Computed values

r2SCAN+rVV10 gives K2LuF5 (Cmcm) a calculated bandgap energy of 6.5 eV. r2SCAN, from the optical spectrum predicts that BaSr3Pt2 (P-3m1) has a Drude plasma frequency of 2.24 eV. r2SCAN gives KLa2Ta3O11 (P321) a volume of 14 A^3/atom. r2SCAN+rVV10, from the optical spectrum predicts that MgCd (Pm-3m) has a Drude plasma frequency of 8.54 eV. BEEF-vdW gives YRhP (Pnma) a volume of 17 A^3/atom. r2SCAN gives Ra2PtGa (R3m) a volume of 41 A^3/atom. r2SCAN+rVV10 predicts that Mn5Se4S (R-3m) has an average electron effective mass of 1.56 m_0. r2SCAN predicts that Ta2W2Al11 (C2/m) has a formation enthalpy of -0.3 eV/atom. r2SCAN predicts that Zr6RhBi2 (P-62m) has a density of 8.74 g/cm^3, an E_compound − E_competing phases of -48 meV atom⁻¹, a cohesive energy E_c of 5.43 eV/atom and a N(E_F) of 0.61 per eV per atom. r2SCAN gives YHf3S6 (C2/m) a volume of 22 A^3/atom. at 0 K, r2SCAN+rVV10 predicts that In3AlSe6 (Pm) has a max. clamped EO coefficient r_ij of 8.75 pm/V, a maximum clamped electro-optic figure of merit n³r of 154.3 pm/V and a clamped (n³r/ε)_max with ε along the field of 18.68 pm/V. r2SCAN predicts that Sr3GaN3 (P63/m) has a magnetic moment of 0.0 μ_B/atom. r2SCAN predicts that MgAlGe (P4/nmm) has a formation enthalpy of 0.0 eV/atom. r2SCAN predicts that alpha-CsReO4 (I41/amd) has a formation enthalpy of -2.0 eV/atom. Experimentally, CsReO4 (Pnma) has a formation enthalpy of -1076 kJ/mol (298 K). r2SCAN predicts that Ca2YS3 (C2/m) has a density of 3.31 g/cm^3, an E_compound − E_competing phases of 20 meV atom⁻¹, a cohesive energy E_c of 5.23 eV/atom and a N(E_F) of 0.29 per eV per atom. HSE06 predicts that MoO2Br2 (Cc) has a calculated E_g (direct) of 2.21 eV. LDA gives Ac2CdH2 (I4/mmm) a formation enthalpy of -0.5 eV/atom. r2SCAN predicts that Na2CeP2 (P-3m1) has a formation enthalpy of -1.0 eV/atom. r2SCAN predicts that CsTa(PO4)2 (C2/m) has a calculated E_g (direct) of 4.07 eV. DD-r2SCANH with spin-orbit coupling gives CaLaO(BO3) (R3) a calculated bandgap energy of 6.9 eV. r2SCAN+rVV10 gives KZn(BH4)Cl2 (P21/m) a formation enthalpy of -0.8 eV/atom. r2SCAN with independent particles and HSE06's gap, at long wavelengths predicts that Hg6(PF6)Te4F3 (R-3) has an IPA birefringence Δn(0) in the static limit of 0.011 and a static refractive index in the independent-particle approximation of 2.05. PBEsol gives NaHoTi2O6 (Pmn21) (remark: 4f levels left out) a calculated bandgap energy of 2.5 eV. PET-OMAD, anharmonic (SCPH) (on a structure that the potential relaxed and DFT didn't) gives KIF6 (R-3) (temperature: 300) a MLIP-based SCPH lowest static phonon frequency of the superlattice at 300 K of -5 1/cm, a SCPH static frequency of the lowest cell-doubling phonon at 300 K with an MLIP of 7 1/cm, a degree of anharmonicity σ at 300 K from SCPH with a machine-learning potential of 0.45 and a vibrational free energy at 300 K from SCPH with a machine-learned potential of -24.4 meV atom⁻¹.